rev-vdW-DF2 gives cubic ZrCaCl₆ in Fm3̄m a minimum optical phonon frequency ω_min at the Γ point (imaginary modes negative) of -44.85 cm-1.

MACE-MPA-0 (machine-learned potential) gives monoclinic ZrHfEu₂P₄ in P2/m (remark: not the ground state) a minimum optical phonon frequency ω_min at the Γ point (imaginary modes negative) of 83.23 cm-1.

PBEsol gives triclinic PbSnCd₂Ge₂P₂As₂ in P1 a minimum optical phonon frequency ω_min at the Γ point (imaginary modes negative) of 30.60 cm-1.

HSE06 gives triclinic copper metavanadate (CuV₂O₆) in P1̄ ([001] axis strained uniaxially by -1%) a minimum optical phonon frequency ω_min at the Γ point (imaginary modes negative) of 99.24 cm-1.

PBEsol predicts that tetragonal PbZnP₂ in I4̄2d (+2% equibiaxial strain in (001)) has a minimum optical phonon frequency ω_min at the Γ point (imaginary modes negative) of 60.36 cm-1.

GFN1-xTB (tight binding) predicts that orthorhombic MoWS₄ in Amm2 (remark: doubtful: it relaxed to a cell whose proportions differ from the given one's by over 8%) has a minimum optical phonon frequency ω_min at the Γ point (imaginary modes negative) of 120.9 cm-1.

r²SCAN gives 2H-YCuO2 in P63/mmc (-1% biaxial strain in the (0001) plane) a minimum optical phonon frequency ω_min at the Γ point (imaginary modes negative) of 38.60 cm-1, a mean high-frequency relative permittivity of 4.658, a mean long-wavelength refractive index of 2.158 and a Δn (ne − no) of -0.152.

PBEsol predicts that KBa2SbO in P4/mmm has a minimum optical phonon frequency ω_min at the Γ point (imaginary modes negative) of 34.43 cm-1.

r²SCAN predicts that orthorhombic Cu₈VNb in Cmmm has a minimum optical phonon frequency ω_min at the Γ point (imaginary modes negative) of 108.0 cm-1.

SevenNet-l3i5+D3(BJ) (machine-learned potential) gives trigonal beryllium telluride (BeTe) in P3̄m1 a minimum optical phonon frequency ω_min at the Γ point (imaginary modes negative) of 27.86 cm-1.

MACE-MPA-0 (machine-learned potential) gives hexagonal SnHgYb in P6₃mc (+1% equibiaxial strain in (0001)) a minimum optical phonon frequency ω_min at the Γ point (imaginary modes negative) of 55.29 cm-1.

HSE06 gives hexagonal AlRbPH in P6₃mc (+3% equibiaxial strain in (0001)) a minimum optical phonon frequency ω_min at the Γ point (imaginary modes negative) of 60.37 cm-1.